Computed values

At the r2SCAN level, an In atom (neighbours O at 2.05, 2.07, 2.10, 2.17 and 2.35 Å; nearest metal Zn at 2.91 Å; 4.66 Å from the defect) at interstitial H (charge 0; as H on metal; nearest metals Zn at 1.7 Å, Ga at 2.0 Å, Zn at 3.3 Å, Zn at 3.7 Å and In at 3.7 Å) in reduced-density amorphous InGaZnO4 (ρ = 4.75 g cm⁻³) (remark: a learned potential made the glass; the structure isn't a minimum in HSE06; this method's Ga and In couplings were 30 to 70% too small in two measured radicals; the isotropic part lacks core polarization; this form is never the stable one in HSE06) shows an isotropic ¹¹⁵In hyperfine coupling of -54.0 MHz, a principal ¹¹⁵In hyperfine value (smallest in size) of -51.3 MHz, a principal ¹¹⁵In hyperfine value (middle in size) of -54.1 MHz and a principal ¹¹⁵In hyperfine value (largest in size) of -56.6 MHz.